[r²SCAN+rVV10] m-Hf0.5Zr0.5O2 (-111) slab in vacuum (P21/c, 5 cation layers), alternating planes of hafnium and zirconium, oxygen atoms added as peroxide, 1 on each face per 44 Å² cell (remark: not checked against measurements): effective coordination number in cation layer 1 (counted from the face with the higher vacuum level) = 6.2, effective coordination number in cation layer 2 (counted from the face with the higher vacuum level) = 6.8, effective coordination number in cation layer 3 (counted from the face with the higher vacuum level) = 6.7, effective coordination number in cation layer 4 (counted from the face with the higher vacuum level) = 6.8, effective coordination number in cation layer 5 (counted from the face with the higher vacuum level) = 6.2
[transition-state theory on optB88-vdW//r²SCAN+rVV10] amorphous TiO2 film surface with an areal OH density of 4.1/nm², reaction O-H* + Ti(NMe2)4 → O-Ti(NMe2)3* + HNMe2 (Ti(NMe2)4 = tetrakis(dimethylamido)titanium) at a full inhibitor layer of butanethiol (bound by BuSH + OH* → C4H9S* + H2O; 2.7 per nm²), less one molecule per cell,, 10 Pa gas pressure, 1.46 nm² cell (remark: not checked against measurements; one patch of a glass that a learned potential made; with estimated vibrations): Arrhenius activation energy of the reaction from the adsorbed state (250 °C) = 0.37 eV, log10 of the rate constant of the reaction from the adsorbed state in s⁻¹ (250 °C) = 9.5, log10 of the reverse rate constant in s⁻¹ (250 °C) = 7.2, log10 of the reaction probability per collision (250 °C) = 0.0
[DFT (LDA)] Sr5Ti4O13 (space group Ccce) (remark: the same calculation in r2SCAN+rVV10 missed its lab check; functionals disagree over twofold along one direction; functionals disagree on whether it's polar; the soft mode is very sensitive to the pseudopotentials): static permittivity (at 0 K) = 207.0
[rev-vdW-DF2] O_Si in IrSi(011) (Si termination, depth 4.5 Å), lattice constants ordered b < a < c: height of O above the clean surface's top atoms = -4.48 Å, displacement of O from the lattice site = 0.64 Å, distance from O to the nearest Ir = 2.04 Å, Bader charge of O = -0.80 e, largest displacement of a host atom = 0.23 Å
[r²SCAN on r²SCAN+rVV10 geometries] a-Sc2O3, one H2O molecule, most favorable site in one cell, center to nearest glass atom 2.03 Å before insertion, shortest contact after insertion 1.34 Å for H–O (remark: not checked against measurements; a learned potential made the glass; bonds of the glass change; for the intact gas, which may also react with the glass): solution energy (from the free gas, negative if bound) = 0.18 eV
[ωB97M-V//ωB97X-D3(BJ)] gaseous PtClF5: ground-state spin multiplicity = 3
[RPBE + harmonic transition-state theory on rescaled rev-vdW-DF2 geometries and vibrations] F ingress at the Si-terminated (110) face of Mo3Si, F coverage 1.5 atoms/nm², from the most stable surface site to the most stable subsurface site up to 2.15 Å deep (remark: not checked against measurements; the saddle leads to a state with a displaced host atom): log10 of the rate constant in s⁻¹ (200 °C) = -47.5, log10 of the rate constant in s⁻¹ (300 °C) = -37.0, log10 of the rate constant in s⁻¹ (400 °C) = -29.7
[ωB97M-V/SMD//B3LYP-D4 with no outer waters] aqueous conversion of [Ag(NH2OH)(H2O)3]⁺ (roughly seesaw, singlet, ligand bound by 1 amine N, protonated at O on N) to [Ag(NH2OH)(H2O)]⁺ (linear, singlet, ligand bound by 1 amine N, protonated at O on N), balanced by liquid water; ligand, in any protonation state: hydroxylamine (remark: not checked against measurements): standard Gibbs energy change at 25 °C = -3.3 kJ/mol
[DFT-r2SCAN] amorphous Ga2O3, Ga atom (bonded to 4 O; 2.78 Å from the defect) at an O vacancy holding two H (charge +2; as one H on metal and a hydroxyl; the missing O was bonded to 3 Ga; nearest metals Ga at 1.8 Å, Ga at 1.9 Å, Ga at 2.2 Å, Ga at 2.8 Å and Ga at 2.9 Å) (remark: such values missed their lab check; a learned potential made the glass): quadrupole coupling C_Q of ⁷¹Ga = 18.6 MHz, field-gradient asymmetry η = 0.48
[r²SCAN+rVV10//rev-vdW-DF2] CH3CCHCCH* → CH2CCHCCH* + H* on Al/Ir-terminated IrAl(110) (remark: not checked against measurements): reaction energy (each species adsorbed separately) = 0.08 eV
[r²SCAN ΔSCF on r²SCAN+rVV10 geometries] am-SiO2 with a surface OH concentration of 4.1 per nm², C atom (in a molecule with no bond to the surface; bonded to H and 2 C; one of 5 alike) of intact adsorbed PhSH, adsorbate coverage of 0.69 per nm² (remark: not checked against measurements; one small patch, and a learned potential made the glass; the surface is metastable, as it has a lower form): core-level C 1s binding-energy shift (relative to C bonded to H and 2 C in gaseous PhSH, 1.39 and 1.39 Å from its heavy neighbours) = -0.74 eV, initial-state part of the C 1s shift (relative to C bonded to H and 2 C in gaseous PhSH, 1.39 and 1.39 Å from its heavy neighbours) = 0.09 eV, final-state (screening) part of the C 1s shift (relative to C bonded to H and 2 C in gaseous PhSH, 1.39 and 1.39 Å from its heavy neighbours) = -0.83 eV
[DFT-HSE06] zinc-blende aluminium arsenide (space group F-43m, no. 216), As on the Al site (As_Al), lowest-energy configuration for each charge state (remark: not checked against measurements): transition level above valence band (+2/+1) = 0.68 eV, pressure coefficient of the transition level's height above the valence band (+2/+1) = 18 meV/GPa, pressure coefficient of the transition level's depth below the conduction band (+2/+1) = -40 meV/GPa
[r²SCAN+rVV10] orthorhombic Pca2₁ HfO2, (111) thin film under +1% biaxial strain: mean Bader charge of Hf = 2.73 e, mean Bader charge of O = -1.37 e
[LAK on r²SCAN geometries] amorphous Ga-Zn mixed oxide with a molar Ga-to-Zn ratio of 1:2, Ga atom (neighbours O at 1.83, 1.85, 1.87 and 1.87 Å; nearest metal Zn at 2.82 Å; 4.46 Å from the defect) at an O vacancy (charge +1; the missing O was bonded to 1 Ga and 3 Zn; nearest metals Ga at 1.6 Å, Zn at 2.0 Å, Zn at 2.2 Å, Zn at 2.3 Å and Zn at 3.2 Å) (remark: a learned potential made the glass; this form is never the stable one in HSE06): net s spin on the atom (in its PAW sphere) = 0.004 electrons, net p spin on the atom (in its PAW sphere) = 0.004 electrons, net d spin on the atom (in its PAW sphere) = 0.001 electrons
[r²SCAN ΔSCF] In-Ga-Zn oxide (amorphous, 3:1:1 metal atomic ratio), Ga atom (with a share of the trapped electrons; neighbours O at 1.85, 1.85, 1.89 and 1.91 Å; nearest metal In at 2.95 Å; 2.2 Å from the defect) at an O vacancy (charge 0; the missing O was bonded to 3 In and 1 Ga; nearest metals In at 2.1 Å, In at 2.1 Å, Ga at 2.2 Å, In at 2.4 Å and In at 2.6 Å) (remark: not checked against measurements; a learned potential made the glass; it may ionize in a larger cell): core-level Ga 2p binding-energy shift (relative to its element's mean in the defect-free film) = 0.42 eV
[ωB97M-V//ωB97X-D3(BJ)] the gas-phase dissociation Ir(C5Me5)(CO)⁻ → Ir(CO)⁻ + C5Me5 (remark: not checked against measurements): dissociation energy at 0 K = 3.67 eV